Relaxed structures from a DFT study of interstitial H in amorphous In-Ti oxide (In:Ti = 5:1)

They can include metastable forms and reference structures, such as a clean host or a free molecule. Learned potentials proposed many of the starting structures, and made any amorphous part.

A periodic cell (HIn50O95Ti10, charge +1), relaxed in r2SCAN:
156
Lattice="12.6087 0 0 0 12.6087 0 0 0 12.6087" pbc="T T T"
In 12.069 2.112 0.125
In 4.723 3.663 0.064
O 8.53 9.746 0.128
O 10.676 0.168 0.426
In 2.717 0.661 0.36
O 0.057 4.157 0.364
O 6.678 7.136 0.374
O 1.053 9.78 0.381
O 6.723 3.676 0.711
O 11.434 6.928 0.764
In 3.055 9.952 0.829
In 12.323 11.334 0.778
O 6.46 0.363 0.893
In 8.57 0.132 1.038
O 0.694 0.66 1.051
O 1.875 6.882 1.221
O 3.947 2.041 1.258
O 4.534 5.556 1.383
In 7.995 6.16 1.551
O 11.017 9.907 1.624
O 8.684 2.114 1.711
In 1.664 4.663 1.66
Ti 9.229 9.692 1.789
O 5.603 9.821 1.898
H 10.718 1.387 2.027
O 9.91 5.21 2.025
O 3.115 11.899 1.982
In 5.207 11.92 2.096
O 11.315 2.095 2.336
In 6.673 2.46 2.432
O 8.841 7.97 2.42
O 8.629 11.363 2.565
Ti 11.39 6.538 2.716
O 1.627 2.91 2.943
O 3.001 9.349 2.923
O 12.545 5.242 3.034
O 0.418 11.052 2.97
In 9.83 3.435 3.054
Ti 4.811 5.507 3.119
O 12.583 8.042 3.053
O 6.724 5.854 3.162
O 5.051 3.653 3.279
In 2.162 7.451 3.256
O 5.553 0.944 3.365
In 3.583 2.127 3.377
In 0.291 1.127 3.465
O 2.731 5.34 3.461
Ti 5.104 9.208 3.601
Ti 11.908 9.68 3.573
O 4.497 7.426 3.773
In 2.389 11.151 3.87
O 7.902 3.354 3.952
O 10.034 9.773 4.045
O 4.676 11.046 4.088
O 2.19 0.645 4.298
O 10.52 6.746 4.316
O 6.735 8.949 4.393
In 1.115 4.324 4.61
In 8.792 8.023 4.572
In 9.494 11.789 4.589
O 11.498 12.551 4.625
O 8.367 0.908 4.815
O 12.468 2.597 4.999
In 7.104 4.954 5.024
In 5.504 0.085 5.246
O 10.099 3.694 5.198
O 5.107 5.311 5.341
O 2.171 7.43 5.321
O 12.45 9.563 5.32
O 4.304 1.867 5.526
Ti 8.657 2.471 5.636
O 8.413 6.24 5.876
O 4.315 9.283 6.046
O 1.863 11.233 6.031
O 0.128 5.529 6.086
In 4.141 7.099 6.064
O 2.186 3.428 6.188
In 10.587 5.653 6.186
O 6.892 11.599 6.255
In 2.506 0.911 6.41
In 4.253 3.747 6.426
In 6.612 9.517 6.447
In 12.281 11.43 6.368
In 0.545 7.792 6.507
O 8.549 8.74 6.548
Ti 11.718 2.231 6.579
O 7.32 3.351 6.568
O 10.011 11.405 6.665
O 9.901 1.814 6.912
O 4.156 12.079 6.856
O 0.121 0.77 7.125
Ti 3.131 10.235 7.073
O 11.184 7.697 7.173
O 3.449 5.582 7.383
O 5.962 7.621 7.384
In 1.392 4.695 7.739
O 1.98 8.896 7.747
In 10.072 9.501 7.726
O 12.124 3.396 7.943
In 8.041 6.792 7.938
In 9.246 0.179 8.095
O 9.863 5.498 8.184
O 11.95 10.308 8.23
In 5.898 12.007 8.186
O 2.4 1.612 8.303
O 7.341 0.956 8.434
O 4.997 3.329 8.391
O 0.803 6.622 8.541
O 6.773 10.113 8.534
In 7.078 3.134 8.678
O 4.032 10.304 8.726
O 6.779 5.442 9.104
In 4.431 5.31 9.22
In 11.212 6.877 9.201
O 9.256 8.171 9.248
In 5.276 8.68 9.152
In 0.656 1.079 9.344
O 1.275 11.685 9.26
O 10.82 1.068 9.411
O 2.502 4.159 9.545
O 3.705 7.354 9.526
Ti 1.93 7.838 9.544
O 9.368 11.167 9.519
O 4.796 0.158 9.747
In 10.733 3.317 9.735
In 3.776 2.125 9.756
Ti 0.148 10.247 9.891
O 8.626 3.248 9.983
In 3.111 11.5 10.242
In 8.082 9.741 10.311
O 12.254 8.396 10.356
O 1.905 9.495 10.358
O 11.608 5.224 10.513
O 6.692 8.125 10.539
O 0.061 2.575 10.682
O 2.368 1.002 10.956
In 10.184 12.461 10.982
O 5.405 2.345 11.131
In 1.094 4.515 11.062
O 4.962 5.387 11.245
In 6.974 6.119 11.153
O 1.684 6.703 11.155
O 11.927 11.232 11.199
O 6.482 10.771 11.286
In 6.117 0.246 11.418
O 8.284 0.753 11.603
O 10.35 3.073 12.028
In 8.263 2.974 12.074
O 8.632 5.322 12.176
O 3.815 11.536 12.182
In 3.531 6.578 12.393
O 4.143 8.557 12.371
O 2.717 4.377 12.467
In 10.741 5.143 12.502
In 0.414 7.89 12.459
In 6.212 9.099 12.582

A periodic cell (HIn50O95Ti10, charge +1), relaxed in HSE06:
156
Lattice="12.6087 0 0 0 12.6087 0 0 0 12.6087" pbc="T T T"
In 4.692 3.639 0.059
In 12.046 2.101 0.158
O 8.503 9.83 0.228
In 2.696 0.634 0.341
O 6.719 7.178 0.35
O 10.657 0.169 0.418
O 0.048 4.144 0.369
O 1.032 9.764 0.352
O 6.679 3.608 0.685
O 11.441 6.906 0.771
In 3.023 9.929 0.82
In 12.301 11.317 0.772
O 6.448 0.297 0.885
In 8.556 0.128 1.043
O 0.679 0.63 0.997
O 1.865 6.876 1.214
O 3.883 2.03 1.255
O 4.539 5.566 1.378
In 8.006 6.221 1.558
O 11.016 9.908 1.648
O 8.651 2.113 1.698
In 1.64 4.661 1.668
Ti 9.23 9.735 1.836
O 5.599 9.817 1.901
O 9.901 5.225 2.029
O 3.107 11.876 1.965
H 10.728 1.35 2.071
In 5.182 11.906 2.096
O 11.295 2.078 2.374
In 6.644 2.466 2.435
O 8.815 8.01 2.444
O 8.681 11.417 2.607
Ti 11.396 6.529 2.718
O 3 9.334 2.915
O 1.592 2.917 2.988
In 9.762 3.431 3.005
O 12.541 5.245 3.048
O 0.435 10.982 2.956
Ti 4.809 5.494 3.097
O 6.715 5.816 3.126
O 12.585 8.023 3.055
O 5.005 3.644 3.245
In 2.167 7.441 3.245
O 5.538 0.935 3.353
In 3.557 2.124 3.368
O 2.721 5.334 3.436
In 0.277 1.201 3.559
Ti 5.092 9.197 3.579
Ti 11.923 9.659 3.572
O 4.504 7.412 3.759
In 2.373 11.145 3.847
O 7.853 3.336 3.948
O 10.062 9.794 4.058
O 4.648 11.028 4.078
O 2.183 0.636 4.303
O 10.523 6.779 4.297
O 6.703 8.959 4.382
In 1.108 4.355 4.633
In 8.801 8.06 4.572
In 9.564 11.816 4.596
O 11.579 12.518 4.64
O 8.52 0.965 4.824
In 7.121 4.967 5.004
O 12.446 2.63 5.102
O 10.04 3.789 5.116
In 5.465 0.062 5.218
O 5.118 5.285 5.326
O 2.174 7.377 5.308
O 12.469 9.556 5.318
O 4.288 1.863 5.523
Ti 8.729 2.527 5.631
O 8.39 6.291 5.848
In 4.152 7.075 6.039
O 1.892 11.223 6.037
O 0.108 5.531 6.105
O 4.312 9.253 6.056
O 2.191 3.481 6.197
In 10.574 5.691 6.154
O 6.884 11.622 6.212
In 2.546 0.855 6.416
In 4.252 3.743 6.428
In 6.611 9.538 6.419
In 12.318 11.405 6.385
In 0.557 7.785 6.489
O 8.555 8.803 6.514
O 7.395 3.4 6.568
Ti 11.803 2.206 6.698
O 10.052 11.435 6.677
O 9.976 1.889 6.928
O 4.183 12.058 6.859
Ti 3.136 10.193 7.07
O 0.167 0.729 7.181
O 11.206 7.719 7.171
O 3.489 5.584 7.393
O 5.987 7.634 7.365
O 1.989 8.869 7.714
In 10.091 9.507 7.699
In 1.409 4.714 7.751
In 8.033 6.811 7.92
O 12.191 3.379 8.033
In 9.288 0.223 8.083
O 9.849 5.562 8.139
In 5.944 12.058 8.145
O 2.448 1.586 8.29
O 11.957 10.303 8.255
O 7.381 0.993 8.379
O 5.032 3.336 8.385
O 0.805 6.622 8.542
O 6.717 10.136 8.493
In 7.127 3.179 8.647
O 3.986 10.27 8.723
O 6.792 5.462 9.114
In 5.261 8.663 9.11
In 4.433 5.297 9.234
In 11.216 6.866 9.181
O 9.223 8.21 9.2
In 0.739 1.091 9.398
O 10.799 1.07 9.441
O 1.243 11.686 9.373
O 2.496 4.16 9.549
O 3.702 7.345 9.519
Ti 1.936 7.812 9.539
O 9.322 11.204 9.504
O 4.837 0.124 9.734
In 3.831 2.098 9.729
In 10.753 3.268 9.799
Ti 0.115 10.217 9.922
O 8.638 3.26 9.992
In 8.027 9.761 10.214
In 3.126 11.489 10.223
O 1.863 9.449 10.326
O 12.202 8.372 10.37
O 11.592 5.205 10.512
O 6.67 8.14 10.513
O 0.07 2.542 10.729
O 2.424 1.022 10.938
In 10.158 12.44 10.987
O 5.374 2.312 11.147
In 1.095 4.495 11.074
O 1.68 6.696 11.148
O 4.959 5.385 11.249
In 6.965 6.138 11.155
O 11.853 11.164 11.213
O 6.493 10.766 11.274
In 6.131 0.239 11.418
O 8.271 0.761 11.614
In 8.252 2.973 12.076
O 10.339 3.077 12.059
O 8.607 5.32 12.198
O 3.756 11.502 12.165
In 3.522 6.573 12.4
In 0.403 7.872 12.448
O 4.146 8.542 12.404
O 2.706 4.387 12.485
In 10.725 5.145 12.498
In 6.214 9.123 12.577

A periodic cell (HIn50O95Ti10, charge -1), relaxed in r2SCAN:
156
Lattice="12.6087 0 0 0 12.6087 0 0 0 12.6087" pbc="T T T"
In 4.712 3.669 0.04
In 6.247 9.07 0.018
In 12.014 2.084 0.204
O 8.507 9.713 0.191
O 10.69 0.132 0.336
In 2.744 0.65 0.329
O 0.087 4.187 0.332
O 6.727 7.108 0.418
O 1.056 9.754 0.354
O 6.698 3.737 0.678
In 12.336 11.321 0.742
O 11.406 6.942 0.785
In 3.055 9.955 0.83
O 6.504 0.354 0.868
In 8.655 0.188 1.033
O 0.741 0.586 0.969
O 3.957 2.049 1.223
O 1.87 6.9 1.23
O 4.533 5.588 1.395
O 8.642 2.178 1.598
In 8.046 6.111 1.596
O 10.987 9.977 1.645
In 1.665 4.677 1.664
Ti 9.219 9.705 1.853
O 5.647 9.808 1.93
O 3.198 11.905 1.972
O 9.949 5.135 2.101
In 5.287 11.916 2.106
O 11.575 2.259 2.227
In 6.683 2.515 2.405
O 8.895 7.939 2.445
O 8.589 11.419 2.569
Ti 11.363 6.561 2.757
O 1.71 2.972 2.95
O 3.037 9.354 2.925
O 0.516 10.98 2.899
In 9.975 3.216 3.039
O 12.602 5.336 3.05
Ti 4.809 5.53 3.13
O 12.527 8.11 3.072
O 6.737 5.848 3.186
O 5.557 0.983 3.331
O 5.059 3.67 3.276
In 2.114 7.485 3.261
In 0.21 1.126 3.397
In 3.603 2.115 3.351
O 2.755 5.399 3.483
Ti 5.121 9.224 3.634
Ti 11.886 9.781 3.605
O 4.523 7.441 3.812
In 2.43 11.186 3.848
O 7.972 3.359 3.926
O 9.961 9.798 4.037
H 9.856 1.678 4.15
O 4.735 11.079 4.1
O 2.133 0.664 4.25
O 10.533 6.757 4.374
O 6.757 8.948 4.421
O 11.512 12.28 4.457
In 1.119 4.321 4.596
In 8.8 8.026 4.606
In 9.424 11.869 4.572
O 7.924 0.747 5.01
O 12.489 2.572 4.97
In 7.141 4.919 5.032
In 5.636 0.145 5.25
O 2.159 7.482 5.323
O 5.136 5.309 5.359
O 12.401 9.571 5.35
O 4.31 1.858 5.507
Ti 8.658 2.346 5.51
O 10.207 3.714 5.489
O 8.395 6.247 5.901
O 4.301 9.288 6.024
O 1.845 11.23 5.997
O 0.154 5.537 6.096
In 4.127 7.097 6.051
O 2.189 3.433 6.181
In 10.579 5.661 6.244
In 2.466 0.93 6.36
In 4.252 3.743 6.401
O 6.807 11.496 6.36
In 12.242 11.476 6.361
Ti 11.59 2.394 6.504
O 7.393 3.322 6.531
In 0.529 7.816 6.511
In 6.582 9.453 6.494
O 8.528 8.702 6.61
O 9.962 11.382 6.637
O 9.886 1.605 6.75
O 4.116 12.094 6.828
O 0.053 0.834 7.05
Ti 3.123 10.263 7.04
O 11.178 7.698 7.205
O 3.443 5.584 7.376
O 5.908 7.604 7.429
In 1.392 4.707 7.731
In 10.056 9.508 7.742
O 1.966 8.925 7.751
O 12.08 3.43 7.954
In 8.032 6.794 7.967
In 9.178 0.143 8.069
O 9.835 5.539 8.249
O 11.929 10.326 8.213
In 5.831 11.951 8.202
O 2.396 1.616 8.268
O 5.003 3.336 8.365
O 7.29 0.924 8.466
O 0.804 6.631 8.542
In 7.092 3.114 8.627
O 6.755 10.067 8.598
O 4.035 10.328 8.708
O 6.771 5.443 9.122
In 0.601 1.123 9.242
In 4.45 5.323 9.204
In 11.201 6.884 9.236
In 5.243 8.684 9.214
O 1.244 11.723 9.223
O 9.26 8.186 9.295
O 10.771 1.077 9.353
O 2.502 4.163 9.536
O 3.681 7.351 9.536
O 9.35 11.146 9.501
Ti 1.903 7.848 9.552
In 3.776 2.127 9.731
O 4.793 0.159 9.765
In 10.726 3.325 9.772
Ti 0.158 10.255 9.855
O 8.607 3.259 9.968
In 3.074 11.535 10.213
O 12.293 8.389 10.334
O 1.917 9.524 10.338
In 8.069 9.729 10.335
O 11.615 5.237 10.536
O 6.679 8.1 10.58
O 0.044 2.546 10.681
O 2.388 1.021 10.925
In 10.193 12.461 10.928
O 5.413 2.357 11.107
In 1.089 4.486 11.058
O 4.956 5.403 11.238
In 6.982 6.096 11.193
O 1.681 6.711 11.162
O 11.914 11.184 11.159
O 6.483 10.759 11.319
In 6.162 0.255 11.396
O 8.3 0.757 11.569
O 10.348 3.079 11.992
In 8.259 2.985 12.068
O 3.764 11.502 12.148
O 8.664 5.317 12.195
In 3.523 6.583 12.394
O 4.169 8.551 12.396
O 2.727 4.405 12.463
In 0.4 7.867 12.472
In 10.766 5.118 12.558

A periodic cell (HIn50O95Ti10, charge -1), relaxed in HSE06:
156
Lattice="12.6087 0 0 0 12.6087 0 0 0 12.6087" pbc="T T T"
In 4.702 3.638 0.045
In 6.255 9.095 0.013
In 12.024 2.047 0.183
O 10.641 0.099 0.327
In 2.728 0.625 0.301
O 0.085 4.166 0.323
O 8.457 9.782 0.314
O 6.772 7.144 0.384
O 1.034 9.726 0.356
O 6.68 3.661 0.679
In 12.296 11.288 0.735
O 6.481 0.237 0.844
O 0.723 0.519 0.835
O 11.419 6.905 0.798
In 3.029 9.935 0.813
In 8.608 0.114 1.017
O 3.907 2.029 1.224
O 1.865 6.881 1.232
O 4.555 5.592 1.399
O 8.592 2.102 1.6
In 8.048 6.143 1.593
In 1.644 4.665 1.668
O 10.986 9.941 1.668
Ti 9.222 9.713 1.911
O 5.625 9.801 1.933
O 3.167 11.879 1.95
O 9.944 5.117 2.08
In 5.237 11.908 2.108
O 11.598 2.213 2.197
In 6.689 2.539 2.457
O 8.883 7.934 2.472
O 8.637 11.429 2.618
Ti 11.365 6.522 2.763
In 9.931 3.16 2.87
O 3.026 9.346 2.921
O 0.481 10.931 2.921
O 1.696 2.988 2.986
O 12.594 5.313 3.06
Ti 4.815 5.526 3.117
O 12.529 8.058 3.098
O 6.736 5.817 3.164
O 5.563 0.98 3.32
In 3.584 2.124 3.341
O 5.045 3.665 3.262
In 2.132 7.476 3.252
In 0.177 1.21 3.509
O 2.762 5.398 3.462
Ti 5.106 9.221 3.613
Ti 11.896 9.72 3.609
O 4.535 7.434 3.795
In 2.39 11.183 3.825
O 8.024 3.4 3.931
O 9.988 9.781 4.055
O 4.7 11.074 4.082
O 2.111 0.662 4.244
H 10.012 1.905 4.21
O 10.52 6.724 4.362
O 6.732 8.961 4.402
O 11.52 12.364 4.508
In 1.141 4.365 4.622
In 8.797 8.022 4.606
In 9.464 11.86 4.595
O 8.067 0.803 4.96
O 12.486 2.653 5.034
In 7.149 4.932 5.032
In 5.579 0.132 5.218
O 2.173 7.449 5.311
O 5.142 5.293 5.35
O 12.408 9.59 5.357
O 4.281 1.866 5.486
Ti 8.737 2.388 5.519
O 10.227 3.736 5.795
O 8.383 6.27 5.898
In 4.144 7.088 6.038
O 4.303 9.279 6.022
O 1.866 11.228 5.996
O 0.165 5.559 6.123
O 2.203 3.485 6.202
In 10.592 5.728 6.276
O 6.811 11.54 6.295
In 2.46 0.91 6.356
In 4.257 3.742 6.413
In 12.253 11.503 6.372
O 7.42 3.33 6.51
In 0.561 7.834 6.505
In 6.584 9.488 6.454
Ti 11.57 2.47 6.553
O 8.526 8.733 6.579
O 9.983 11.367 6.647
O 9.947 1.534 6.714
O 4.135 12.097 6.811
Ti 3.127 10.243 7.026
O 0.107 0.842 7.067
O 11.216 7.715 7.203
O 3.484 5.596 7.39
O 5.924 7.632 7.404
In 1.41 4.735 7.745
O 1.99 8.915 7.722
In 10.085 9.499 7.702
O 12.119 3.416 8.033
In 8.016 6.83 7.959
In 9.199 0.153 8.062
O 11.938 10.325 8.23
In 5.848 12.005 8.151
O 2.454 1.592 8.26
O 9.818 5.64 8.26
O 7.312 0.95 8.413
O 5.033 3.346 8.365
O 6.695 10.103 8.537
In 7.131 3.136 8.591
O 0.815 6.644 8.555
O 3.992 10.33 8.694
O 6.776 5.467 9.121
In 0.642 1.158 9.22
In 4.457 5.323 9.22
In 11.212 6.89 9.245
In 5.217 8.69 9.167
O 9.234 8.243 9.252
O 1.189 11.748 9.336
O 10.741 1.079 9.379
O 2.497 4.174 9.54
O 3.677 7.356 9.536
O 9.306 11.182 9.493
Ti 1.905 7.836 9.568
In 3.822 2.114 9.716
O 4.824 0.136 9.751
In 10.741 3.283 9.818
Ti 0.128 10.245 9.878
O 8.615 3.268 9.965
In 8.01 9.746 10.222
In 3.069 11.553 10.189
O 1.881 9.506 10.31
O 12.273 8.363 10.354
O 11.607 5.216 10.539
O 6.654 8.112 10.534
O 0.052 2.52 10.697
O 2.445 1.05 10.906
In 10.168 12.443 10.929
O 5.399 2.331 11.124
In 1.097 4.468 11.069
O 4.963 5.394 11.247
In 6.979 6.117 11.181
O 1.69 6.711 11.168
O 11.827 11.098 11.173
O 6.496 10.74 11.29
In 6.158 0.233 11.39
O 8.268 0.761 11.57
O 10.333 3.063 12.029
In 8.238 2.959 12.053
O 3.717 11.472 12.124
O 8.639 5.303 12.207
In 3.526 6.571 12.409
O 4.175 8.532 12.434
O 2.731 4.409 12.484
In 10.756 5.107 12.542
In 0.395 7.843 12.477

A periodic cell (HIn50O95Ti10, charge -1), relaxed in r2SCAN:
156
Lattice="12.6087 0 0 0 12.6087 0 0 0 12.6087" pbc="T T T"
In 4.73 3.705 0.137
In 6.225 9.111 0.092
In 11.925 2.114 0.302
O 10.644 0.124 0.399
In 2.721 0.685 0.382
O 0.008 4.269 0.367
O 6.88 7.202 0.402
O 1.075 9.828 0.434
O 11.206 7.17 0.69
O 6.75 3.789 0.787
In 12.319 11.393 0.774
In 3.09 9.954 0.907
O 0.716 0.679 0.989
Ti 9.686 8.848 0.959
O 6.655 0.278 1.086
O 1.807 6.939 1.232
O 3.997 2.021 1.298
O 4.539 5.661 1.395
O 8.081 9.949 1.361
O 11.001 9.926 1.543
In 7.93 5.889 1.555
In 8.854 0.013 1.654
O 8.667 2.155 1.665
In 1.585 4.721 1.688
O 5.329 9.849 1.931
O 9.958 5.12 2.007
O 3.058 11.931 2.014
In 5.151 11.996 2.134
H 7.807 9.859 2.285
O 11.443 2.2 2.359
In 6.688 2.44 2.437
O 9.167 7.613 2.373
Ti 11.227 6.571 2.755
O 1.664 3.007 2.991
In 9.896 3.314 3.036
O 12.474 8.095 3.002
O 2.866 9.399 3.026
O 0.263 11.189 3.02
O 12.525 5.368 3.064
Ti 4.752 5.564 3.14
O 5.035 3.714 3.242
O 6.672 5.943 3.184
In 2.024 7.504 3.283
O 5.512 1.008 3.425
In 3.581 2.184 3.426
In 0.244 1.27 3.507
O 2.711 5.43 3.457
Ti 11.82 9.728 3.575
Ti 4.991 9.28 3.688
O 4.456 7.486 3.83
O 7.901 3.369 3.944
In 2.276 11.238 3.889
O 10.033 9.887 4.079
O 4.608 11.138 4.136
O 2.149 0.727 4.338
O 6.726 9.06 4.289
O 10.568 6.808 4.409
In 8.799 8.11 4.461
In 9.583 12.015 4.482
In 1.114 4.422 4.645
O 11.541 0.212 4.863
In 7.088 4.99 4.988
O 8.218 0.974 5.062
O 12.501 2.724 5.109
O 10.069 3.745 5.178
In 5.508 0.144 5.307
O 5.078 5.323 5.342
O 2.127 7.411 5.349
O 12.472 9.615 5.303
O 4.304 1.911 5.585
Ti 8.627 2.568 5.709
O 8.395 6.298 5.811
O 4.29 9.318 6.024
O 0.117 5.565 6.139
In 4.111 7.112 6.069
O 1.865 11.279 6.059
O 2.209 3.498 6.212
In 10.576 5.641 6.185
O 6.828 11.587 6.304
O 8.544 8.795 6.442
In 6.612 9.524 6.419
In 12.285 11.478 6.399
In 2.494 0.961 6.465
In 4.271 3.78 6.499
In 0.527 7.848 6.537
Ti 11.754 2.205 6.63
O 7.293 3.494 6.604
O 10.009 11.476 6.616
O 4.141 12.126 6.936
O 9.91 1.928 6.978
Ti 3.136 10.287 7.093
O 0.224 0.795 7.219
O 11.179 7.748 7.177
O 5.943 7.636 7.334
O 3.47 5.611 7.428
In 10.049 9.558 7.643
In 1.376 4.714 7.778
O 1.974 8.95 7.771
In 8.023 6.771 7.873
O 12.156 3.382 8.002
In 9.252 0.228 8.074
O 9.84 5.504 8.146
O 11.937 10.354 8.222
In 5.939 12.007 8.234
O 7.332 1.022 8.348
O 2.483 1.675 8.369
O 5.013 3.343 8.472
O 0.796 6.66 8.546
O 6.761 10.078 8.546
In 7.11 3.186 8.703
O 4.046 10.307 8.749
O 6.764 5.479 9.108
O 9.226 8.133 9.089
In 5.259 8.647 9.133
In 11.175 6.903 9.182
In 4.394 5.316 9.288
O 1.34 11.704 9.276
In 0.731 1.11 9.424
O 9.318 11.185 9.442
O 10.805 1.056 9.453
O 2.473 4.219 9.587
O 3.666 7.363 9.566
Ti 1.883 7.866 9.582
In 3.907 2.045 9.819
In 10.749 3.257 9.794
O 4.926 0.088 9.883
Ti 0.164 10.298 9.873
O 8.633 3.281 10.013
In 8.133 9.636 10.248
O 12.317 8.411 10.31
In 3.164 11.466 10.314
O 1.922 9.527 10.408
O 11.582 5.251 10.499
O 6.626 8.118 10.551
O 0.078 2.554 10.781
O 2.449 0.961 10.966
In 10.08 12.421 11.005
In 1.066 4.499 11.102
In 6.994 6.155 11.16
O 1.648 6.723 11.19
O 11.931 11.245 11.162
O 5.433 2.325 11.271
O 4.975 5.408 11.297
O 6.726 10.709 11.46
In 6.25 0.163 11.591
O 8.269 0.784 11.594
O 9.385 9.061 11.867
O 10.343 3.108 12.02
In 8.265 2.874 12.122
O 8.622 5.286 12.155
O 3.907 11.539 12.26
In 3.484 6.599 12.399
O 4.153 8.553 12.411
O 2.709 4.4 12.531
In 10.711 5.192 12.484
In 0.386 7.958 12.467

A periodic cell (HIn50O95Ti10, charge -1), relaxed in HSE06:
156
Lattice="12.6087 0 0 0 12.6087 0 0 0 12.6087" pbc="T T T"
In 4.702 3.675 0.128
In 6.197 9.106 0.085
In 11.908 2.099 0.33
O 10.617 0.117 0.394
In 2.709 0.655 0.361
O 12.606 4.257 0.372
O 6.854 7.207 0.392
O 1.06 9.811 0.399
O 11.214 7.145 0.699
O 6.711 3.733 0.77
In 12.297 11.372 0.757
O 0.701 0.642 0.897
In 3.059 9.94 0.905
Ti 9.658 8.862 0.96
O 6.65 0.237 1.087
O 1.791 6.926 1.236
O 3.93 2.017 1.294
O 4.529 5.646 1.403
O 8.075 9.951 1.362
O 10.992 9.907 1.526
In 7.928 5.934 1.555
In 8.867 0.023 1.698
O 8.643 2.152 1.671
In 1.564 4.718 1.697
O 5.331 9.839 1.938
O 9.945 5.133 2.01
O 3.069 11.918 2.003
In 5.151 11.979 2.142
H 7.79 9.861 2.278
O 11.428 2.189 2.389
O 9.148 7.629 2.365
In 6.669 2.45 2.452
Ti 11.228 6.568 2.749
O 1.63 3.021 3.035
In 9.86 3.321 3.008
O 12.474 8.078 3.008
O 2.868 9.386 3.02
O 0.291 11.11 2.977
O 12.506 5.369 3.073
Ti 4.745 5.538 3.131
O 4.99 3.696 3.226
O 6.659 5.889 3.162
In 2.027 7.497 3.28
O 5.502 0.999 3.424
In 3.552 2.174 3.415
O 2.698 5.428 3.446
In 0.224 1.346 3.6
Ti 11.842 9.712 3.574
Ti 4.987 9.263 3.677
O 4.468 7.473 3.823
In 2.261 11.236 3.864
O 7.868 3.358 3.951
O 10.062 9.898 4.069
O 4.587 11.118 4.126
O 2.135 0.721 4.337
O 6.709 9.065 4.282
O 10.556 6.831 4.386
In 8.813 8.146 4.455
In 9.643 12.015 4.486
In 1.098 4.45 4.663
O 11.619 0.123 4.835
In 7.103 4.999 4.989
O 8.376 1.013 5.063
O 10.025 3.834 5.116
O 12.464 2.751 5.199
In 5.445 0.116 5.292
O 5.088 5.293 5.336
O 2.131 7.382 5.344
O 12.493 9.618 5.296
O 4.27 1.907 5.582
Ti 8.698 2.61 5.701
O 8.369 6.348 5.801
In 4.126 7.094 6.049
O 4.299 9.295 6.021
O 0.095 5.58 6.149
O 1.896 11.278 6.059
O 2.197 3.557 6.223
In 10.565 5.688 6.162
O 6.817 11.608 6.263
O 8.566 8.863 6.404
In 6.627 9.54 6.404
In 12.318 11.463 6.418
In 2.515 0.906 6.473
In 4.251 3.775 6.505
In 0.539 7.859 6.528
O 7.368 3.52 6.61
O 10.048 11.502 6.635
Ti 11.826 2.219 6.755
O 4.163 12.111 6.95
O 9.99 1.985 6.979
Ti 3.152 10.252 7.083
O 11.199 7.78 7.179
O 0.27 0.782 7.258
O 5.97 7.65 7.316
O 3.506 5.618 7.432
In 10.059 9.575 7.639
O 1.988 8.952 7.736
In 1.382 4.762 7.781
In 8.02 6.78 7.873
In 9.281 0.262 8.066
O 12.21 3.396 8.088
O 9.841 5.559 8.112
O 11.948 10.359 8.241
In 5.993 12.025 8.21
O 7.363 1.046 8.315
O 2.552 1.673 8.354
O 5.039 3.355 8.47
O 0.8 6.69 8.541
O 6.748 10.088 8.525
In 7.147 3.224 8.682
O 4.029 10.278 8.735
O 6.777 5.496 9.117
O 9.214 8.161 9.059
In 5.268 8.635 9.1
In 11.178 6.911 9.169
In 4.369 5.307 9.303
O 9.282 11.207 9.445
O 1.314 11.728 9.374
In 0.84 1.15 9.471
O 10.754 1.076 9.466
O 2.432 4.268 9.581
O 3.664 7.37 9.55
Ti 1.89 7.856 9.592
In 4.002 1.985 9.789
O 4.974 0.039 9.878
In 10.753 3.234 9.851
Ti 0.141 10.289 9.896
O 8.636 3.311 10.026
In 8.127 9.634 10.243
O 12.296 8.404 10.317
In 3.176 11.44 10.292
O 1.899 9.513 10.37
O 11.562 5.249 10.507
O 6.615 8.119 10.532
O 0.077 2.534 10.807
O 2.52 0.997 10.95
In 10.057 12.427 11.002
In 1.055 4.49 11.115
In 6.974 6.16 11.163
O 1.651 6.737 11.19
O 11.867 11.197 11.165
O 5.428 2.291 11.285
O 4.96 5.399 11.297
O 6.723 10.69 11.466
In 6.278 0.144 11.599
O 8.255 0.808 11.568
O 9.347 9.017 11.878
In 8.247 2.873 12.125
O 10.331 3.106 12.053
O 8.594 5.292 12.182
O 3.839 11.501 12.238
In 3.473 6.584 12.421
O 4.135 8.533 12.444
O 2.693 4.409 12.544
In 10.694 5.19 12.487
In 0.374 7.942 12.468
